Simulation summary

Ir2 Ti1(010) surface [Cmmm, No. 65], t_film = 11.8 Å
functional: vdW-DF
surface energy σ: 2.95 J/m^2

As3 Sc4 Te1 [P6_3/mmc, No. 194], Pb(As) (site 1 of 2), 1 out of 18
functional: DFT (PBEsol)
near-Fermi-level density of states (DOS, window half-width ≈ 0.4 eV): 0.294 states/eV per atom

Ba2 Cd1 O2 S2 Zn1(11-20) surface [P3m1, No. 156], t_film = 6.1 Å
functional: hybrid DFT (HSE06)
surface energy σ: 0.50 J/m^2

As2 Ga1 In3 P2 [R3m, No. 160]
functional: DFT (r2SCAN)
theoretical max. energy gap near E_F: 0.321 eV
theoretical energy of the lowest unoccupied state relative to the highest occupied state: 0.321 eV

Rh2Ni5Al7 [P2/m], neutral Rh-on-Al antisite (site 4 of 4), 28-atom cell
functional: hybrid DFT (HSE06)
near-Fermi-level density of states (DOS, window half-width ≈ 0.4 eV): 0.347 states/eV per atom

Al9 Mo1 Nb2 [C2/m, No. 12], Zn(Al) (site 5 of 5), 1 out of 27
functional: DFT (PBEsol)
near-Fermi-level density of states (DOS, window half-width ≈ 0.4 eV): 0.263 states/eV per atom
total spin moment per cell: 0.000 μ_B
maximum site-projected spin moment: 0.000 μ_B

Hf1 Mg1 O7 Ti2 [C2, No. 5], V(O)[0] (site 2 of 4), simulation box of 33 atoms
functional: DD-r²SCANH
theoretical max. energy gap near E_F: 3.746 eV
theoretical energy of the lowest unoccupied state relative to the highest occupied state: 2.882 eV

RhZnSn [F-43m], neutral Zn interstitial, 24-atom cell, from the pure elements
functional: hybrid DFT (HSE06)
remark: doubtful: it includes the strain energy of another functional's geometry
formation enthalpy: -0.18 eV